r2SCAN meta-GGA run on W₂MoO₉ (P4/mmm, tetragonal) finished: unit cell dimension a = 3.803 Å, lattice constant c = 11.41 Å, density = 6.114 g cm⁻³, average nearest-neighbour interatomic distance = 1.900 Å, minimum distance from W to its nearest neighbors = 1.902 Å, longest center-to-vertex distance in the W coordination polyhedron = 1.905 Å
DFT (PBEsol) run on Sr₄RuIrO₈ (C2/m, monoclinic) finished: net magnetic moment μ = 0.10 μB per atom
PET-OMAD-S (machine-learned potential) run on willemite-II Si₃N₄ finished: ΔE (vs. P31c phase) = 83.60 meV atom⁻¹
PET-MAD-S 1.6 (machine-learned potential) run on Pb₅C₄Ge (Imm2, orthorhombic) finished: softest optical mode frequency at q = 0 (negative if unstable) = 43.04 1/cm